{"formula": "first TS on the Ge–O cleavage pathway for water attack on the GeO2 model cluster Ge(OGeH3)2(OH)-OGeH3 in aqueous solution", "case": "3 further explicit waters, in pure water, associative path; at this point: Ge-O forms and 2 H transfers", "xc": "B3LYP-D4/C-PCM", "Ge-O bond distance (bond to the leaving group) [Å]": 1.813, "unsigned wavenumber of the imaginary mode [1/cm]": 606, "length of the forming Ge–O bond [Å]": 1.906, "∠(incoming group···central atom–leaving group) [degrees]": 90}
{"formula": "first intermediate in the aqueous cleavage of the Ge-O bond of Ge(OH)F2-OSiH3 (a cluster model of SiGe's oxide) by HCl", "case": "3 further explicit waters, etchant at 1 mol/L, its parts already together, associative path; at this point: adduct", "xc": "B3LYP-D4/C-PCM", "Ge-O bond distance (bond to the leaving group) [Å]": 1.798, "Ge–Cl bond distance (new bond) [Å]": 2.192, "new bond–leaving group bond angle [degrees]": 119}
{"formula": "first transition state in GeO2 etching by aqueous HF with H3O⁺, modeled as Ge-O bond breaking in the Ge(OGeH3)(OH)2-OGeH3 cluster", "case": "3 further explicit waters, etchant at 1 mol/L, its parts already together, associative path; at this point: Ge-F forms and H transfer", "xc": "B3LYP-D4/C-PCM", "Ge-O bond distance (bond to the leaving group) [Å]": 1.757, "unsigned wavenumber of the imaginary mode [1/cm]": 129, "length of the forming Ge–F bond [Å]": 2.428, "∠(incoming group···central atom–leaving group) [degrees]": 83}
{"formula": "second intermediate in the aqueous cleavage of the Ge-O bond of GeF3-OSi(OH)3 (a cluster model of a silicate of Ge) by HF", "case": "3 further explicit waters, etchant at 1 mol/L, associative path; at this point: adduct", "xc": "B3LYP-D4/C-PCM", "Ge-O bond distance (bond to the leaving group) [Å]": 1.832}
{"formula": "transition state no. 3 for Ge-O bond cleavage of the GeO2 cluster model Ge(OH)3-OGe(OH)3 by aqueous H3O⁺-assisted acid hydrolysis", "case": "2 further explicit waters, etchant at 1 mol/L, associative path; at this point: Ge-O breaks and H transfer", "xc": "B3LYP-D4/C-PCM", "Ge-O bond distance (bond to the leaving group) [Å]": 2.238, "unsigned wavenumber of the imaginary mode [1/cm]": 347}
{"formula": "second saddle point along the reaction path for Ge–O bond rupture by H3PO4 in water-solvated Ge(OH)3-OGe(OH)3 (cluster model for GeO2)", "case": "no further explicit waters, etchant at 1 mol/L, associative path; at this point: Ge-O breaks", "xc": "B3LYP-D4/C-PCM", "Ge-O bond distance (bond to the leaving group) [Å]": 2.554, "unsigned wavenumber of the imaginary mode [1/cm]": 47}
{"formula": "the second transition state in the aqueous cleavage of the Ge-O bond of Ge(OH)-OGeOH (a cluster model of GeO) by HF2⁻", "case": "3 further explicit waters, etchant at 1 mol/L, associative path; at this point: H transfer", "xc": "B3LYP-D4/C-PCM", "Ge-O bond distance (bond to the leaving group) [Å]": 1.988, "unsigned wavenumber of the imaginary mode [1/cm]": 703}
{"formula": "the second transition state in the aqueous cleavage of the Ge-O bond of Ge(OGeH3)2(OH)-OGeH3 (a cluster model of GeO2) by OH⁻", "case": "3 further explicit waters, etchant at 1 mol/L, associative path; at this point: Ge-O breaks", "xc": "B3LYP-D4/C-PCM", "Ge-O bond distance (bond to the leaving group) [Å]": 2.591, "unsigned wavenumber of the imaginary mode [1/cm]": 110}